DFT results

BaAl2ZrO6 (R32, No. 155) was studied in DFT (PBEsol), where its theoretical density equals 5.805 g/cc, its average nearest-neighbor distance equals 1.996 angstrom, its unit-cell edge length a equals 5.346 angstrom, its c equals 13.12 angstrom and its mean Ba-site bond distance (CN = 3) equals 2.495 angstrom.
Within DFT (r2SCAN), InSbNAs (P3m1) is found to have a theoretical density of 5.971 g/cc, an average nearest-neighbor distance of 2.346 angstrom, a unit-cell edge length a of 4.125 angstrom, a c of 6.143 angstrom and a mean Sb-site bond distance (CN = 3) of 2.397 angstrom.
ordered ReS1.5Se0.5 (P3m1, No. 156) was studied in PBE+D3(BJ), where its theoretical density equals 8.767 g/cc, its average nearest-neighbor distance equals 2.413 angstrom, its unit-cell edge length a equals 3.138 angstrom, its c equals 12.16 angstrom and its mean Re-site bond distance (CN = 6) equals 2.433 angstrom.
Within PBE+D3(BJ), TaMo2ReS8 (Imm2, No. 44) is found to have a theoretical density of 6.454 g/cc, an average nearest-neighbor distance of 2.400 angstrom, a unit-cell edge length a of 3.164 angstrom, a b of 24.21 angstrom, a c of 5.479 angstrom and a mean Ta-site bond distance (CN = 6) of 2.440 angstrom.
Within DFT (PBEsol), TiPtNi (Imm2) is found to have a theoretical density of 12.39 g/cc, an average nearest-neighbor distance of 2.612 angstrom, a unit-cell edge length a of 2.798 angstrom, a b of 3.538 angstrom, a c of 8.169 angstrom and a mean Ti-site bond distance (CN = 12) of 2.673 angstrom.
Within rev-vdW-DF2, boron phosphide (BP) (Fmm2, No. 42) is found to have a theoretical density of 2.118 g/cc, an average nearest-neighbor distance of 1.852 angstrom, a unit-cell edge length a of 3.214 angstrom, a b of 7.346 angstrom, a c of 5.552 angstrom and a minimum nearest-neighbour distance for B of 1.852 angstrom. Measurements on BP (sphalerite, F-43m) find a density of 2.9 g/cm³ (low-temperature form).
MgCuPCl (R3m, No. 160) was studied in PBE+D3(BJ), where its theoretical density equals 3.406 g/cc, its average nearest-neighbor distance equals 2.365 angstrom, its unit-cell edge length a equals 3.644 angstrom, its c equals 19.62 angstrom and its mean Cu-site bond distance (CN = 3) equals 2.204 angstrom.
Within PBE+D3(BJ), VSSe (P3m1, No. 156) is found to have a theoretical density of 5.035 g/cc, an average nearest-neighbor distance of 2.396 angstrom, a unit-cell edge length a of 3.212 angstrom, a c of 23.92 angstrom and a mean V-site bond distance (CN = 6) of 2.409 angstrom.
RuGeO4 (Cmmm, No. 65) was studied in DFT (PBE), where its theoretical density equals 6.351 g/cc, its average nearest-neighbor distance equals 1.941 angstrom, its unit-cell edge length a equals 6.375 angstrom, its b equals 6.429 angstrom, its c equals 3.033 angstrom and its mean Ru-site bond distance (CN = 6) equals 1.980 angstrom.
Nb8C5 (R-3m, No. 166) was studied in DFT (r2SCAN), where its theoretical density equals 7.691 g/cc, its average nearest-neighbor distance equals 2.186 angstrom, its unit-cell edge length a equals 6.275 angstrom, its c equals 15.26 angstrom and its mean radius of the first coordination shell around the niobium site equals 2.196 angstrom.
CdBe2N2 (P-3m1, No. 164) was studied in DFT (PBEsol), where its theoretical density equals 5.938 g/cc, its average nearest-neighbor distance equals 1.918 angstrom, its unit-cell edge length a equals 3.014 angstrom, its c equals 5.634 angstrom and its mean Cd-site bond distance (CN = 6) equals 2.449 angstrom.
Within DFT (PBE), MnFe2Pt9 (P4/mmm) is found to have a theoretical density of 17.73 g/cc, an average nearest-neighbor distance of 2.754 angstrom, a unit-cell edge length a of 3.913 angstrom, a c of 11.76 angstrom and a mean Pt-site bond distance (CN = 12) of 2.768 angstrom.
cadmium stannate (Cd2SnO4) (Fd-3m, No. 227) was studied in DFT (PBE), where its theoretical density equals 6.665 g/cc, its average nearest-neighbor distance equals 2.103 angstrom, its unit-cell edge length a equals 9.330 angstrom and its minimum nearest-neighbour distance for Sn equals 2.008 angstrom. In the lab, it shows a = 9.206 Å (cubic spinel).
Within DFT (PBEsol), ordered In0.25Ga0.75Sb0.75As0.25 (Cm, No. 8) is found to have a theoretical density of 5.577 g/cc, an average nearest-neighbor distance of 2.581 angstrom, a unit-cell edge length a of 14.31 angstrom, a b of 4.312 angstrom, a c of 7.492 angstrom and an interaxial angle β in the conventional cell of 100.1 deg.
Within DFT (PBEsol), Ga2AuBi3 (P6/mmm, No. 191) is found to have a theoretical density of 10.75 g/cc, an average nearest-neighbor distance of 2.907 angstrom, a unit-cell edge length a of 5.436 angstrom, a c of 5.814 angstrom and a mean Au-site bond distance (CN = 8) of 3.081 angstrom.
Within r2SCAN+D3(BJ), HgSnSeTe (P-6m2) is found to have a theoretical density of 6.043 g/cc, an average nearest-neighbor distance of 2.776 angstrom, a unit-cell edge length a of 4.448 angstrom, a c of 16.86 angstrom and a mean Hg-site bond distance (CN = 3) of 2.704 angstrom.
Within DFT (PBE), ordered Ba0.5Sr0.5ZrTe3 (P-6m2, No. 187) is found to have a theoretical density of 5.677 g/cc, an average nearest-neighbor distance of 3.096 angstrom, a unit-cell edge length a of 7.751 angstrom, a c of 6.595 angstrom and a mean Te-site bond distance (CN = 2) of 2.901 angstrom.
Within DFT (PBE), manganese(II) oxide (MnO) (P4_2/mmc, No. 131) (remark: not the ground state) is found to have a theoretical density of 5.088 g/cc, an average nearest-neighbor distance of 1.974 angstrom, a unit-cell edge length a of 3.013 angstrom, a c of 5.101 angstrom and a mean Mn-site bond distance (CN = 4) of 1.974 angstrom. Measurements on MnO (Fm-3m) find a density of 5.43 g/cm³ (293 K).
W3VGeSi7 (Imm2, No. 44) was studied in DFT (PBEsol), where its theoretical density equals 8.990 g/cc, its average nearest-neighbor distance equals 2.568 angstrom, its unit-cell edge length a equals 4.524 angstrom, its b equals 9.057 angstrom, its c equals 7.859 angstrom and its mean V-site bond distance (CN = 10) equals 2.588 angstrom.
ordered In0.5Al0.5N (P3m1, No. 156) was studied in DFT (PBEsol), where its theoretical density equals 5.480 g/cc, its average nearest-neighbor distance equals 1.953 angstrom, its unit-cell edge length a equals 3.304 angstrom, its c equals 5.442 angstrom and its mean In-site bond distance (CN = 4) equals 2.111 angstrom.
YGaN2 (P4/mmm, No. 123) was studied in DFT (PBEsol), where its theoretical density equals 6.231 g/cc, its average nearest-neighbor distance equals 2.305 angstrom, its unit-cell edge length a equals 3.285 angstrom, its c equals 4.610 angstrom and its mean Y-site bond distance (CN = 6) equals 2.317 angstrom.
SrScFeMnO6 (R3, No. 146) was studied in DFT (PBE), where its theoretical density equals 4.942 g/cc, its average nearest-neighbor distance equals 2.019 angstrom, its unit-cell edge length a equals 5.396 angstrom, its c equals 13.56 angstrom and its mean Sc-site bond distance (CN = 6) equals 2.168 angstrom.
Cs2Fe2Cl3I3 (Cm) was studied in DFT (PBE), where its theoretical density equals 4.016 g/cc, its average nearest-neighbor distance equals 2.840 angstrom, its unit-cell edge length a equals 14.03 angstrom, its b equals 8.161 angstrom, its c equals 6.254 angstrom and its interaxial angle β in the conventional cell equals 92.78 deg.
In6CrO12 (R-3, No. 148) was studied in DFT (PBEsol), where its theoretical density equals 6.827 g/cc, its average nearest-neighbor distance equals 1.980 angstrom, its unit-cell edge length a equals 9.385 angstrom, its c equals 8.924 angstrom and its mean Cr-site bond distance (CN = 6) equals 1.843 angstrom.